Calculated properties

an adlayer of atomic I on Co/Si-terminated CoSi2(110), 1.21 nm² cell by rev-vdW-DF2 => work function (0.8 per nm²) 5.00 eV, mean Bader charge per adsorbate (0.8 per nm²) -0.28 e, work function (1.6 per nm²) 4.90 eV, mean Bader charge per adsorbate (1.6 per nm²) -0.28 e, work function (2.5 per nm²) 4.82 eV, mean Bader charge per adsorbate (2.5 per nm²) -0.27 e
reaction H2* → 2 H* on Al-terminated θ-CuAl2(001) by r2SCAN+rVV10//rev-vdW-DF2 (remark: the same calculation in rev-vdW-DF2 missed its lab check) => activation barrier from the adsorbed reactant 0.56 eV, energy of the transition state relative to the gas-phase reactant 0.51 eV
cyclo[CCHCHCHCHCH]* + O* → cyclo[CCCHCHCHCH]* + OH* on Rh(211) by r2SCAN+rVV10//rev-vdW-DF2 (remark: the same calculation in rev-vdW-DF2 missed its lab check; the slab's lower magnetic state isn't used) => activation barrier from the separately adsorbed reactants 1.43 eV
MoSi2 (I4/mmm), interstitial Li by DFT-r2SCAN (remark: not checked against measurements; may not be converged with the cell's size) => solution energy (against bulk Li) 3.39 eV
COH* → OH* + C* on Mo(111) by harmonic transition-state theory on optB88-vdW//rev-vdW-DF2 (remark: the same calculation in rev-vdW-DF2 missed its lab check on barriers) => log10 of the forward rate constant in s⁻¹ (200 °C) 10.2, log10 of the forward rate constant in s⁻¹ (300 °C) 10.7, log10 of the forward rate constant in s⁻¹ (400 °C) 11.1, log10 of the backward rate constant in s⁻¹ (300 °C, per site at unit coverages) -1.0
wurtzite GaN co-doped with Zn (25% of cation sites) and Hf (25% of cation sites), zero external stress, single Ga24Zn12Hf12N48 SQS cell, concerted ferroelectric switching via layered hexagonal geometry by DFT-r2SCAN (remark: the same calculation in r2SCAN+rVV10 missed its lab check; real films switch at far lower fields) => intrinsic coercive field from the path's steepest slope (forward) 17.5 MV/cm, intrinsic coercive field from the path's steepest slope (backward) 18.5 MV/cm
amorphous In-Zn mixed oxide with a molar In-to-Zn ratio of 1:1, Zn atom (bonded to 4 O; 2.62 Å from the defect) (the lower in coupling of 2 such) at interstitial H (charge +1; as a hydroxyl; nearest metals Zn at 2.5 Å, Zn at 2.6 Å, Zn at 2.6 Å, Zn at 2.7 Å and Zn at 2.7 Å) by LAK on r2SCAN geometries (remark: such values missed their lab check; a learned potential made the glass; the structure isn't a minimum in HSE06; includes a lasting rearrangement of the glass) => quadrupole coupling C_Q of ⁶⁷Zn -16.3 MHz
(2×1) phase of H-covered Ge(001), reaction H* + H* → H2(g) (recombinative desorption; both atoms leave one Ge atom) with both atoms from the first of two neighbouring top atoms that aren't dimerised (GeH-H and SnH-H), 2.56 nm² surface cell by RPBE//r2SCAN+rVV10 (remark: r2SCAN+rVV10 missed its lab check on barriers) => activation barrier 1.55 eV, reverse barrier (from the adsorbed products) 0.86 eV